{"formula": "LiY6Ni2", "sg": "Immm", "case": "(100) surface plane", "xc": "r2SCAN meta-GGA", "surface energy [J/m2]": 1.02}
{"formula": "TlHfTe2", "sg": "P-3m1", "xc": "r²SCAN+rVV10", "density [g/cm³]": 8.83, "energy above competing phases [meV/atom]": 8, "cohesive energy [eV/atom]": 4.24, "states at Fermi level [per eV per atom]": 0.39}